First-principles data

| compound | space group | theory | result |
|---|---|---|---|
| MgMnO₃ | R3c, no. 161 | HSE06 | calculated energy gap 2.35 eV |
| Sr₃NTe(100) surface | Cmcm, no. 63 | r²SCAN | E_vac − EF 2.23 eV |
| Pb₂AcIClF₅ | C2, no. 5 | r²SCAN+rVV10 | V/N 19.3 Å^3/atom |
| CsSc₉Te₁₂ | P-31m, no. 162 | r²SCAN+rVV10 | incompressibility 25 GPa |
| SrSiC₃(0001) surface | P6/mmm, no. 191 | r²SCAN | surface energy 0.41 J m-2 |
| Hg₂Au₂O₇ | Fd-3m, no. 227 | r²SCAN | formation enthalpy -0.10 eV atom⁻¹ |
| Zr₇Sn₂N₆ | R-3m, no. 166 | r²SCAN | V/N 14.2 Å^3/atom |
| ordered Hf₀.₅Ti₀.₅N | R-3m, no. 166 | r²SCAN | mass density 9.95 g/cm^3; energy above the convex hull of competing phases 41 meV per atom; cohesive energy per atom 7.05 eV atom⁻¹; density of states at the Fermi level 0.39 per eV per atom |